First-principles data

Within LAK on r2SCAN geometries, an In atom (bonded to 6 O; 3.03 Å from the defect) at interstitial H (charge +1; as a hydroxyl; nearest metals In at 2.5 Å, In at 2.6 Å, In at 2.7 Å, In at 2.9 Å and In at 3.0 Å) in amorphous InZnO_x (In/Zn = 5/1) (remark: such values missed their lab check, which had only other elements; a learned potential made the glass) is found to have a QCC C_Q for In-115 of 216 MHz.
An aluminum interstitial defect in C-type dysprosium(III) oxide was studied in DD-RSH-CAM, where its r_min(Al–O), charge state q = +3 equals 1.73 Å, its r_min(Al–O), charge state q = +2 equals 1.71 Å, its r_min(Al–O), charge state q = +1 equals 1.81 Å, its r_min(Al–O), charge state q = 0 equals 1.83 Å and its r_min(Al–O), charge state q = -1 equals 1.78 Å.
SiH3 on an otherwise clean Co(0001) surface (undissociated, 1.19 molecules/nm²) was studied in RPBE (remark: the same calculation in r2SCAN+rVV10 missed its lab check), where its adsorption energy (negative if bound) equals -2.57 eV.
Within r2SCAN+rVV10, a top In atom (originally bonded to 3 O and 3 F) carrying 3 Br (the surface has 3 F fewer) on fluorinated (111) facet of bixbyite In2O3 carrying 3.4 F per square nanometre (1.78 nm^2 surface supercell) (remark: a state may be metastable) is found to have an In Bader charge of 1.79 e, a summed ligand Bader charge of -1.62 e, an outward relaxation of the In atom of 0.08 Å, a d_min(In–surface) of 2.10 Å and a number of surface atoms still bonded to the In atom of 3.
acid-mediated hydrolysis of the silicon–bromine bond by aqueous H3O⁺ on a halogen-etched silicon surface modeled as a SiH(SiH3)2–Br cluster (3 additional explicit water molecules, 1 M etchant, associative mechanism) was studied in ωB97M-V/SMD//B3LYP-D4 (remark: this method missed its lab check; probably too high, as the hydronium must stay beside the bond), where its ΔG of the reactant complex vs. separated reactants (25 °C) equals 36.2 kJ/mol, its Gibbs free energy of the intermediate (adduct) relative to the separated reactants at 25 °C equals 50.6 kJ/mol, its Gibbs free energy of TS2 (Si–Br bond cleavage with H transfer) relative to the separated reactants at 25 °C equals 57.3 kJ/mol and its ΔG(separated reactants → product complex) at 25 °C equals 54.0 kJ/mol.
the gas-phase dissociative electron attachment e⁻ + SiH2(OiPr) → SiH(OiPr) + H⁻ was studied in ωB97M-V//ωB97X-D3(BJ) (remark: not checked against measurements), where its 0 K thermochemical threshold energy equals 1.40 eV.
Within binary-encounter-Bethe (BEB) theory on Hartree-Fock orbitals with an ωB97M-V threshold, gaseous Rh(OAc)2 (name: bis(acetato)rhodium) (remark: not checked against measurements; Hartree-Fock's electronic state may differ from DFT's) is found to have an electron collisional ionisation rate coefficient in a Maxwellian plasma with kT_e = 2 eV of 1.8e-16 m³/s, an electron collisional ionisation rate coefficient in a Maxwellian plasma with kT_e = 3 eV of 1.8e-15 m³/s, an electron collisional ionisation rate coefficient in a Maxwellian plasma with kT_e = 5 eV of 1.5e-14 m³/s and an electron collisional ionisation rate coefficient in a Maxwellian plasma with kT_e = 10 eV of 9.7e-14 m³/s.
the reaction CpH* → (Cp)* + H* on Rh(111) precovered with 7.9 CO per nm² (cell cross-section 1.01 nm^2) was studied in rev-vdW-DF2 (remark: not checked against measurements), where its ΔEr (each adsorbed species calculated separately) equals -0.47 eV.
an O vacancy with added 2 F near the interface of monoclinic HfO2(001) on amorphous SiO2 (0.2 Å into the monoclinic HfO2 from interface 1) was studied in TASK (remark: one site in one model; shallow levels aren't counted; includes a wider rearrangement of the stack), where its equilibrium defect charge state for EF at the monoclinic HfO2 VBM equals 0.00 e and its stable charge with the Fermi level at the CBM of monoclinic HfO2 equals -2 e.
Within detailed balance with unit sticking on r2SCAN+rVV10//rev-vdW-DF2, adsorbed PF3 on β-phase Mo2N(001) with a mixed Mo–N termination (remark: the same calculation in rev-vdW-DF2 missed its lab check on binding energies; some starts fell apart, so it may be short-lived) is found to have a log10 of the rate constant for desorption in s⁻¹ at 200 °C of -2.2, a log10 of the rate constant for desorption in s⁻¹ at 300 °C of 1.0 and a log10 of the rate constant for desorption in s⁻¹ at 400 °C of 3.2.
Within HSE06 on r2SCAN geometries, an extra Li atom in amorphous SiOₓ with x = 1.75 (Fermi level in the centre of the gap) (remark: not checked against measurements; the glass is a bond-switching model) is found to have a most stable charge state of 1 e.
Ruddlesden-Popper Sr3Ti2O7 ((001) film at 0% biaxial strain, space group I4/mmm, the ideal Ruddlesden-Popper cell's axes a ≤ b) was studied in r2SCAN+rVV10 (remark: this method missed its lab check; r2SCAN+rVV10 missed a lab check of how strain shifts anatase's soft mode), where its frequency of the soft mode polarized along a equals 102 cm-1, its soft-mode frequency along the b axis equals 102 cm-1, its c-axis soft-mode frequency equals 199 cm-1, its soft-mode share of the a-axis lattice permittivity equals 0.14, its soft-mode dielectric strength normalised to the sum over all polar phonons (E ∥ b) equals 0.14 and its soft-mode dielectric strength normalised to the sum over all polar phonons (E ∥ c) equals 0.31.
rutile-structured TiO2 with In-for-Ti and F-for-O substitutions (2 and 2, respectively, per 8-f.u. supercell) (lowest arrangement found, stress-free, space group Amm2, the ideal rutile cell's axes a ≤ b) was studied in r2SCAN+rVV10 (remark: not checked against measurements; undoped rutile TiO2 comes out much too soft; includes local shifts around the defects), where its mean Ti polar displacement ⟨ua⟩ equals 0.042 Å, its avg. Ti polar shift ∥ b equals 0.042 Å, its average polar displacement of Ti along c equals 0.000 Å and its point-charge polarization with formal ionic charges equals 6.1 μC/cm².
the gas-phase ion-pair formation e⁻ + MoCl(PMe3)2 → Mo(PMe3)2⁺ + Cl⁻ + e⁻ was studied in PBE0-D3(BJ)//ωB97X-D3(BJ) (remark: not checked against measurements), where its 0 K thermochemical threshold energy equals 5.30 eV.
Within HSE06 hybrid DFT, a Si atom (bonded to 3 Si at 2.35 to 2.42 Å; 2.1 Å from the defect's centre; 4.9 Å into the Si from the interface) at a Si vacancy (charge -2; 4.8 Å into the Si from the interface) in a stack of (110)Si/SiO2 structure (remark: one small model of the interface) is found to have an IAO atomic charge of silicon in the electronic ground state of -0.13 e.
polar orthorhombic (Pca21) Hf0.5Zr0.5O2 with Gd on 6.25% of the cation sites and compensating vacancies on 1.56% of the O sites ((111)-oriented film, ε = +1% (biaxial), one Hf15Zr15Gd2O63 special quasirandom structure, monodomain, x1 along the long cell axis, x3 along P referenced to fluorite) was studied in DFT-LDA (remark: not checked against measurements), where its C44 equals 82 GPa, its C55 equals 77 GPa and its C66 equals 113 GPa.